Simulation summary

r2SCAN gives a (111)-oriented surface of CaNi8Zn4 [I4/mmm, tetragonal] (spin-paired calculation) an E_surf of 1.67 J/m².

r2SCAN gives the (110) surface of Ni10Pd6B [Im-3m] an E_surf of 1.89 J/m².

r2SCAN+rVV10 gives a (001)-oriented surface of Cs2WO3 [Immm, orthorhombic] an E_surf of 0.22 J/m².

r2SCAN gives the (11-2) surface of WMoC [P21/c] an E_surf of 2.91 J/m².

r2SCAN predicts that a (01-12)-oriented surface of Ti2TaB6 [R-3m, rhombohedral] has an E_surf of 2.67 J/m².

r2SCAN+rVV10 gives a (100)-oriented surface of ZnInAsSe3 [Pmn21, orthorhombic] an E_surf of 0.21 J/m².

r2SCAN+rVV10 gives a (0001)-oriented surface of AlSe (aluminium monoselenide) [P-62c, hexagonal] an E_surf of 0.10 J/m².

r2SCAN gives the (21-31) surface of Pt6AlSi2 [P-62m] an E_surf of 1.49 J/m².

r2SCAN predicts that a (100)-oriented surface of TlAgCd2Se4 [I-4, tetragonal] (remark: perhaps lowered by a distortion) has an E_surf of 0.37 J/m².

r2SCAN+rVV10 gives a (110)-oriented surface of La3GeC [Pm-3m, cubic] (remark: perhaps lowered by a distortion) an E_surf of 0.81 J/m².

r2SCAN+rVV10 predicts that a (001)-oriented surface of PbBiCuO2Se [P4/nmm, tetragonal] has an E_surf of 0.21 J/m².

r2SCAN gives the (100) surface of Nb2N3 [Fddd] an E_surf of 0.96 J/m².

r2SCAN predicts that a (30-1)-oriented surface of Tb5ZrN6 [C2/m, monoclinic] has an E_surf of 1.20 J/m².

r2SCAN predicts that a (20-21)-oriented surface of HfNiAl [P-62m, hexagonal] (spin-paired calculation) has an E_surf of 2.24 J/m².

r2SCAN predicts that a (31-1)-oriented surface of Ti6Ru6OsAl [C2/m, monoclinic] has an E_surf of 3.10 J/m².

r2SCAN+rVV10 predicts that a (100)-oriented surface of CuInI2 [I-42d, tetragonal] (remark: perhaps lowered by a distortion) has an E_surf of 0.22 J/m².

r2SCAN predicts that a (010)-oriented surface of MnAl7Nb8O31F [Pm, monoclinic] has an E_surf of 1.04 J/m².

r2SCAN gives a (111)-oriented surface of TiIr [Cmcm, orthorhombic] an E_surf of 2.32 J/m².

r2SCAN+rVV10 predicts that a (110)-oriented surface of PbHf3Si4O16 [P-4m2, tetragonal] has an E_surf of 1.59 J/m².

PBEsol predicts that the (001) surface of Nb2MoO3 [P4/mmm] has an E_surf of 1.82 J/m².

r2SCAN+rVV10 predicts that a (101)-oriented surface of K2PdHg2 [Cmce, orthorhombic] has an E_surf of 0.44 J/m².

r2SCAN predicts that the (001) surface of Ni3Al4O9 [Cm] (remark: may be polar) has an E_surf of 1.49 J/m².

r2SCAN+rVV10 predicts that a (001)-oriented surface of Li2LuBiTe4 [P2/m, monoclinic] (remark: may be polar) has an E_surf of 0.75 J/m².

r2SCAN+rVV10 gives a (01-11)-oriented surface of GeS2 (germanium disulphide) [P3221, trigonal] an E_surf of 0.34 J/m².